DFT results

| formula | space group | theory | volume [Å³/atom] |
|---|---|---|---|
| S$_{7}$Se$_{3}$Sn$_{3}$Ta$_{2}$ | Cm, #8 | rev-vdW-DF2 | 23.7 |
| WGa2SbO8 | Cmmm | MACE-MPA-0 (machine-learned potential) | 11.3 |
| GeMnNi | Pnma, #62 | PBEsol | 12.4 |
| ordered BiSe$_{0.5}$S$_{1.5}$ | Cm, #8 | rev-vdW-DF2 | 24.8 |
| antiperovskite Sr3SnO | Pm-3m | OFR2 | 26.7 |
| Br$_{2}$ClCs$_{2}$IPt | Pm, #6 | HSE06 | 44.1 |
| ordered Zn$_{0.5}$Cd$_{0.5}$SiAs$_{2}$ | I$\bar{4}$, #82 | SevenNet-l3i5 (machine-learned potential) | 23.6 |
| NaCl-type AsPu | - | PBEsol | 23.7 |
| Ag3AlGa2S6 | P31m | HSE06 | 18.7 |
| Ag$_{2}$Ba$_{3}$Mg | P4/mmm, #123 | SevenNet-l3i5 (machine-learned potential) | 38.4 |
| PdTa$_{4}$ | Fmmm, #69 | r²SCAN | 17.3 |
| MgO$_{4}$SiZn | Imma, #74 | rigid-ion Morse (force field) | 9.9 |